First-principles data

Compound & Space group & System & Functional & Remark & Result & lab value \\
\hline
delafossite LaCuO2 & R-3m & Bi substituting for Cu, 1 in 8 & HSE06 & doubtful: the result may have an error that comes from the set-up or the analysis & maximum spin magnetic moment on a single atom 0.311 Bohr magnetons & - \\
cubic Rb$_{2}$KCoH$_{6}$ & Fm$\bar{3}$m & - & LDA & - & calculated bandgap energy 1.53 eV & - \\
cubic AuBiAs & P2$_{1}$3 & neutral gold on the bismuth site, cell size N$_{atoms}$ = 24 & r2SCAN & - & average outward relaxation of the first-neighbor shell around the defect -0.078 Å; maximum host-atom displacement 0.233 Å & - \\
cubic TaRu$_{2}$ & Fd$\bar{3}$m & - & PBEsol+DMFT & - & maximum PM-phase persistent d-shell moment 0.136 Bohr magnetons; maximum equal-time d-shell moment 1.558 Bohr magnetons; quasi-particle mass in units of the bare band mass 1.152 & - \\
rhombohedral HfSn$_{2}$S$_{3}$Se$_{3}$ & R3 & 2D sheet, N = 3 layers & rVV10 & - & energy of cleavage 0.38 J/m^2 & - \\
tetragonal Na$_{3}$SbS$_{4}$ & P$\bar{4}$2$_{1}$c & neutral hydrogen at an interstitial site, 32-atom supercell, referenced to the pure elements & MACE-MPA-0+D3(BJ) (machine-learned potential) & - & defect formation energy 0.27 eV & - \\
tetragonal Hf$_{5}$VRu$_{4}$ & P4/mmm & (101) slab, film 12.6 angstroms in thickness & MACE-MPA-0 (machine-learned potential) & not the ground state & surface energy 2.59 J/m^2 & - \\
cubic ordered Rb$_{0.5}$K$_{0.5}$Cl & Fm$\bar{3}$m & (110) slab, film 10.8 angstroms in thickness & HSE06 & - & surface energy 0.18 J/m^2 & - \\
Ni8Al & I4/mmm & - & EAM (force field) & - & bulk modulus B$_{0}$ 177 GPa & - \\
tetragonal PbSnSe$_{2}$ & P4/nmm & (101) slab, film 8.0 angstroms in thickness & HSE06 & - & calculated bandgap energy 1.30 eV & - \\
monoclinic In$_{2}$S$_{3}$ & Cc & - & PBEsol & - & enthalpy of formation -0.56 eV/atom & In2S3 (I41/amd): formation enthalpy = -82.8 kcal/mol (Knudsen mass spectrometry) \\
hexagonal HfBC & P$\bar{6}$m2 & - & mBEEF & doubtful: it includes the strain energy of another functional's geometry & mixing energy relative to HfB$_{2}$ and HfC$_{2}$ in the P6/mmm structure 130.1 meV atom⁻¹ & - \\
trigonal Nb$_{3}$CrAl$_{2}$C$_{2}$ & P3m1 & tin dopant on an aluminum site (15-fold site), substitution level 1/8 & r2SCAN & - & electronic density of states near the Fermi level (within about 0.4 eV) 0.500 states/eV per atom & - \\
trigonal W$_{2}$MoSiC$_{4}$ & P3m1 & (11$\bar{2}$0) slab, film 4.7 angstroms in thickness & r2SCAN & - & electron affinity (EA) 4.47 eV & - \\
orthorhombic Ba$_{2}$Au$_{3}$Cu & Fmmm & neutral gold vacancy (site 2 of 2), 36-atom supercell, referenced to the pure elements & PBEsol & - & defect formation energy 1.21 eV & - \\
SnN2 & Pa-3 & - & r2SCAN & - & mean atomic volume 11.0 Å^3/atom & - \\
α-Ta$_{2}$C & P$\bar{3}$m1 & gallium dopant on a tantalum site, 8.33% Ga doping & r2SCAN-L & - & electronic density of states near the Fermi level (within about 0.4 eV) 0.342 states/eV per atom & - \\
hexagonal Li$_{2}$NbVSe$_{4}$ & P$\bar{6}$m2 & (11$\bar{2}$0) slab, film 8.6 angstroms in thickness & SevenNet-0 (machine-learned potential) & - & surface energy 0.62 J/m^2 & - \\
orthorhombic BaUSi$_{2}$O$_{8}$ & Cmcm & indium dopant on a silicon site, substitution level 1/4 & TM & - & net spin magnetic moment per cell 1 Bohr magnetons; maximum spin magnetic moment on a single atom 0.284 Bohr magnetons & - \\
BaIr2B2 & I4/mmm & (101) surface, 11.1 Å film & PBEsol & - & electronic density of states near the Fermi level (within about 0.2 eV) 0.469 states/eV per atom & - \\
monoclinic HfTa$_{2}$WC$_{4}$ & P2/m & - & HISS+SOC & - & electronic density of states near the Fermi level (within about 0.4 eV) 0.247 states/eV per atom & - \\
MgLa14Bi & P4/mmm & neutral La interstitial, 32-atom cell & PBEsol & - & electronic density of states near the Fermi level (within about 0.4 eV) 1.279 states/eV per atom & - \\
WRh$_{2}$Cu & - & (100)-oriented film, ~8 Å thick ({110} of the parent tetragonal lattice), outermost Cu replaced by Co & PBEsol & - & work function Φ 4.97 eV & - \\
monoclinic Ag$_{2}$HgSnS$_{3}$Te & Cm & (010) slab, film 8.2 angstroms in thickness & HSE06 & - & electron affinity (EA) 4.38 eV & - \\
CsH4AlO2F4 & C2/c & - & HSE12 & - & calculated largest energy gap near the Fermi level 9.160 eV; calculated highest occupied to lowest unoccupied eigenvalue gap 9.160 eV & - \\
TiNi5 & F-43m & - & LDA & - & electronic density of states near the Fermi level (within about 0.4 eV) 1.258 states/eV per atom & - \\
rhombohedral RbYIn$_{2}$I$_{6}$ & R3 & neutral iodine vacancy (2-fold site), 30-atom supercell, referenced to the pure elements & r2SCAN & - & defect formation energy 2.99 eV & - \\
monoclinic ScCuSe$_{2}$ & P2/m & - & MS1 & - & calculated largest energy gap near the Fermi level 0.519 eV; calculated highest occupied to lowest unoccupied eigenvalue gap 0.519 eV & - \\
tetragonal Ca$_{2}$Ir$_{4}$ZnGa$_{3}$ & P$\bar{4}$m2 & neutral gallium on the iridium site (site 3 of 3), 30-atom supercell, referenced to the pure elements & MS-B86bl & doubtful: it includes the strain energy of another functional's geometry & defect formation energy 0.30 eV & - \\
rhombohedral FeCo$_{2}$Ni$_{2}$ & R$\bar{3}$m & (10$\bar{1}$1) slab, film 6.4 angstroms in thickness & r2SCAN & - & work function Φ 4.61 eV & - \\
Ta4Ti3C7 & R3m & Hf substituting for Ti (site 2 of 3), 16.7% Hf & r2SCAN & - & lattice constant a 3.136 Å; lattice parameter c 53.64 Å; average nearest-neighbor distance at the 6-coordinate dopant site 2.274 Å; volumetric strain based on volume per atom 1.460 % & - \\
orthorhombic AgAu$_{2}$Sn & Cmc2$_{1}$ & - & SG4 & doubtful: it includes the strain energy of another functional's geometry & mixing energy relative to Au$_{3}$Sn and Ag$_{3}$Sn in the Cmcm structure -12.91 meV atom⁻¹ & - \\